compound	symmetry	case	functional	result
Ba₄O₃	R3̄m	-	r2SCAN with the coupling to phonons	electronic heat capacity coefficient calculated with r2SCAN, after any correction for spin-orbit interaction 9.49 mJ/(mol K²)
Zr2Ni2Pd	P4/mbm	-	r2SCAN with the coupling to phonons	electronic heat capacity coefficient calculated with r2SCAN, after any correction for spin-orbit interaction 10.18 mJ/(mol K²)
Rh₆La₂B	Fm3̄m	-	r2SCAN with the coupling to phonons	electronic heat capacity coefficient calculated with r2SCAN, after any correction for spin-orbit interaction 22.93 mJ/(mol K²)
Tl₃Na	I4/mmm	-	Eliashberg theory (on r2SCAN's linear response, with PBEsol's spin-orbit correction)	electronic heat capacity coefficient calculated with r2SCAN, after any correction for spin-orbit interaction 11.55 mJ/(mol K²); r2SCAN superconducting critical temperature from the anisotropic Eliashberg equations with any spin–orbit coupling (SOC) correction applied 4.9 K; r2SCAN electron-phonon coupling constant λ including any spin-orbit correction 1.52; Tc from the isotropic Eliashberg equations using r2SCAN with any SOC correction applied 4.9 K; r2SCAN Fermi-surface spread of the superconducting gap Δk, including any spin-orbit correction 11 %; clean-limit λL (r2SCAN, SOC-corrected where applicable) 53 nm
Pd₅La	P6/mmm	-	r2SCAN with the coupling to phonons	electronic heat capacity coefficient calculated with r2SCAN, after any correction for spin-orbit interaction 28.11 mJ/(mol K²)
Sc₅Li₃O₈	P4̄m2	spin-orbit: if heavy	r2SCAN with the coupling to phonons	electronic heat capacity coefficient calculated with r2SCAN, after any correction for spin-orbit interaction 8.30 mJ/(mol K²)
W₅Ta₆Ti	Immm	-	Eliashberg theory (on r2SCAN's linear response, with PBEsol's spin-orbit correction)	electronic heat capacity coefficient calculated with r2SCAN, after any correction for spin-orbit interaction 31.16 mJ/(mol K²); r2SCAN superconducting critical temperature from the anisotropic Eliashberg equations with any spin–orbit coupling (SOC) correction applied 0.4 K; dimensionless e-ph coupling constant 0.409; Tc from the isotropic Eliashberg equations using r2SCAN with any SOC correction applied 0.4 K; clean-limit λL (r2SCAN, SOC-corrected where applicable) 42 nm; ξ_clean (r²SCAN, incl. spin-orbit coupling correction, if any) 1400 nm
Cd₃Tb	P6₃/mmc	-	r2SCAN with the coupling to phonons	electronic heat capacity coefficient calculated with r2SCAN, after any correction for spin-orbit interaction 6.30 mJ/(mol K²)
AgAl8	I4/mmm	-	r2SCAN with the coupling to phonons	electronic heat capacity coefficient calculated with r2SCAN, after any correction for spin-orbit interaction 9.46 mJ/(mol K²)
GaSc₄S₂	Cmcm	-	r2SCAN with the coupling to phonons	electronic heat capacity coefficient calculated with r2SCAN, after any correction for spin-orbit interaction 15.63 mJ/(mol K²)
SnSc₃O	P4/mbm	-	Eliashberg theory (on r2SCAN's linear response, with PBEsol's spin-orbit correction)	electronic heat capacity coefficient calculated with r2SCAN, after any correction for spin-orbit interaction 9.23 mJ/(mol K²); r2SCAN superconducting critical temperature from the anisotropic Eliashberg equations with any spin–orbit coupling (SOC) correction applied 0.1 K; dimensionless e-ph coupling constant 0.34; Tc from the isotropic Eliashberg equations using r2SCAN with any SOC correction applied 0.0 K; r2SCAN λ⟨ω²⟩ with spin-orbit correction where applied 224 meV²; logarithmic moment ω_log of the Eliashberg spectral function at the r2SCAN level, after any spin-orbit correction 20.4 meV
TiSc₂N₃	Immm	spin-orbit: if heavy	r2SCAN with the coupling to phonons	electronic heat capacity coefficient calculated with r2SCAN, after any correction for spin-orbit interaction 4.79 mJ/(mol K²)